Crystal & Space group & System & Functional & Result \\
\hline
Sc3Ni & Cmcm & -1.5% (001) biaxial strain & r²SCAN & cell volume per atom 20.5 A^3/atom \\
NiPt2Cu3 & Pmmm & - & PBEsol+SOC & net magnetic moment μ 0.15 μB per atom \\
MgZnO2 & P3m1 & - & LDA+U & cell volume per atom 11.1 A^3/atom \\
Sr4As2ClBr & Imma & - & HSE & formation energy -1.75 eV atom⁻¹ \\